Q: What does r²SCAN+rVV10 give for the ligand transfer F* + SiCl(CH3)3 → Cl* + SiF(CH3)3, which hands Cl to a top In atom (originally bonded to 6 F) on (01-12) InF3 (1.17 nm² cell)?
A: The atomic charge of the reacting F atom at the transition state from Bader analysis is -0.82 e, the atomic charge of the reacting Si atom at the transition state from Bader analysis is 2.94 e and the atomic charge of the reacting Cl atom at the transition state from Bader analysis is -0.65 e.

Task: estimate the r²SCAN+rVV10 result for the removal of one surface atom as YCl3(g) on surface-hydroxylated bixbyite Y2O3(111) (3.1 × 10¹⁴ bridging OH/cm²) after HCl uptake of 4.1 × 10¹⁴ cm⁻² (1.94 nm² cell) (remark: not checked against measurements; a rebuilt layer, which a real surface needn't reach; an upper bound).
Answer: energy of removal at the most favourable site found, using surface ligands where any are needed 7.30 eV

Q: What does r2SCAN give for the point defect F_i in Au [Fm-3m] (most stable site, F next to 4 Au)?
A: The energy quantum of the softest of the three localised fluorine vibrations with the host held fixed is 34 meV, the second-lowest of the three local vibrational mode energies of F (host atoms fixed) is 34 meV and the ħω_max of the three F modes (fixed host) is 34 meV.

Q: What does r²SCAN+rVV10 give for one He atom on free-standing graphene with a four-atom hole (one C and its three neighbours) (at the transition state for passing through)?
A: The harmonic frequency of the adsorbate's highest mode (frozen substrate) is 599 cm⁻¹, the 2nd highest harmonic wavenumber of the guest with the sheet frozen is 594 cm⁻¹ and the magnitude of the imaginary frequency along the path for a fixed sheet is 267 cm⁻¹.